Calculated properties

## amorphous In-Ga-Zn-O (In:Ga:Zn = 3:1:2), O atom (bonded to 2 In and 2 Zn; 2.98 Å from the defect) at interstitial H (charge -1; as H on metal; nearest metals Zn at 1.6 Å, In at 2.1 Å, Zn at 2.6 Å, Zn at 2.7 Å and Zn at 3.1 Å)
r2SCAN meta-GGA results
remark: such values missed their lab check; a learned potential made the glass; usually not the lowest form at this charge
nuclear quadrupole coupling constant C_Q of ¹⁷O: 3.01 MHz
asymmetry parameter η of the electric field gradient tensor: 0.52

## reduced-density amorphous InGaZnO$_{4}$ (ρ = 5.53 g cm⁻³), O atom (bonded to 2 Ga and 1 Zn; to 1 In, 2 Ga and 1 Zn without the defect; 2.53 Å from the defect) at interstitial H (charge -1; as a hydroxyl; nearest metals Zn at 2.4 Å, Ga at 2.5 Å, In at 2.5 Å, In at 2.8 Å and Ga at 3.2 Å)
HSE06 on r²SCAN geometries results
remark: such values missed their lab check; a learned potential made the glass; metals trap two of the electrons, and in HSE06 such forms are almost never as stable as charge +1; includes a lasting rearrangement of the glass
nuclear quadrupole coupling constant C_Q of ¹⁷O: 5.38 MHz

## amorphous In-Ga-Zn-O (In:Ga:Zn = 2:2:1), O atom (bonded to 2 In and 1 Ga; to 3 In and 1 Ga without the defect; 1.78 Å from the defect) at interstitial H (charge -1; as a hydroxyl; nearest metals In at 2.6 Å, In at 2.6 Å, In at 2.7 Å, Ga at 2.8 Å and In at 2.8 Å)
LAK on r²SCAN geometries results
remark: such values missed their lab check; a learned potential made the glass; it may ionize in a larger cell; metals trap two of the electrons, and in HSE06 such forms are almost never as stable as charge +1
nuclear quadrupole coupling constant C_Q of ¹⁷O: 3.83 MHz

## amorphous In-Ga-Zn-O (In:Ga:Zn = 2:1:3), O atom (bonded to 2 In and 1 Ga; 2.88 Å from the defect) at an O vacancy holding one H (charge -1; as H on metal; the missing O was bonded to 2 In, 1 Ga and 1 Zn; nearest metals In at 2.1 Å, Zn at 2.1 Å, Ga at 2.1 Å, In at 2.2 Å and Zn at 3.3 Å)
LAK on r²SCAN geometries results
remark: such values missed their lab check; a learned potential made the glass; metals trap two of the electrons, and in HSE06 such forms are almost never as stable as charge +1; includes a lasting rearrangement of the glass
nuclear quadrupole coupling constant C_Q of ¹⁷O: -5.12 MHz

## amorphous In-Ga-Zn-O (In:Ga:Zn = 1:1:2), O atom (bonded to 2 In and 1 Ga; 3.40 Å from the defect) at an O vacancy (charge 0; the missing O was bonded to 2 In and 2 Zn; nearest metals Zn at 1.7 Å, In at 1.7 Å, In at 2.3 Å, Zn at 3.0 Å and Ga at 3.5 Å)
r2SCAN meta-GGA results
remark: such values missed their lab check; a learned potential made the glass; the structure isn't a minimum in HSE06
nuclear quadrupole coupling constant C_Q of ¹⁷O: 3.31 MHz
asymmetry parameter η of the electric field gradient tensor: 0.72

## amorphous In-Ga-Zn-O (In:Ga:Zn = 5:1:6), O atom (bonded to 2 In and 2 Zn; 2.68 Å from the defect) at an O vacancy holding two H (charge 0; as two H on metals; the missing O was bonded to 2 In and 1 Ga; nearest metals Ga at 1.8 Å, In at 2.1 Å, Zn at 3.0 Å, In at 3.2 Å and Zn at 3.4 Å)
r2SCAN meta-GGA results
remark: such values missed their lab check; a learned potential made the glass; includes a lasting rearrangement of the glass
nuclear quadrupole coupling constant C_Q of ¹⁷O: -2.41 MHz
asymmetry parameter η of the electric field gradient tensor: 0.57

## amorphous In-Ga-Zn-O (In:Ga:Zn = 4:1:1), O atom (bonded to 3 In and 1 Ga; 2.78 Å from the defect) at an O vacancy (charge 0; the missing O was bonded to 3 In and 1 Ga; nearest metals Ga at 1.5 Å, In at 1.8 Å, In at 2.3 Å, In at 2.8 Å and In at 3.8 Å)
HSE06 on r²SCAN geometries results
remark: such values missed their lab check; a learned potential made the glass
nuclear quadrupole coupling constant C_Q of ¹⁷O: 3.31 MHz

## amorphous In-Ga-Zn-O (In:Ga:Zn = 1:3:2), O atom (bonded to 3 Ga; 2.71 Å from the defect) at an O vacancy holding two H (charge +2; as one H on metal and a hydroxyl; the missing O was bonded to 2 Ga and 1 Zn; nearest metals Ga at 1.9 Å, Ga at 2.0 Å, Zn at 2.9 Å, Ga at 3.3 Å and Ga at 3.3 Å)
HSE06 on r²SCAN geometries results
remark: such values missed their lab check; a learned potential made the glass
nuclear quadrupole coupling constant C_Q of ¹⁷O: 6.39 MHz